First-principles data

[ωB97M-V/SMD//B3LYP-D4] first intermediate in the aqueous cleavage of the Si-Si bond of SiH2-SiH2 in the ring SiH2(SiH2)5 (a cluster model of amorphous silicon) by OH⁻, 3 further explicit waters, etchant at 1 mol/L, associative path; at this point: adduct: intrinsic atomic orbital charge on the leaving Si = 0.01 e